DFT results

When the reaction Mo((CH3)3CN)(N(CH3)2)2* → Mo((CH3)3CN)(N(CH3)2)* + N(CH3)2* on Mo(321) is calculated with harmonic transition-state theory on r2SCAN+rVV10//rev-vdW-DF2 (remark: the same calculation in rev-vdW-DF2 missed its lab check on barriers; a ligand is bound by another atom than usual), the log₁₀(k_−1/s⁻¹), reverse step, per site with θ = 1 for each reacting adsorbate, T = 300 °C is -2.3.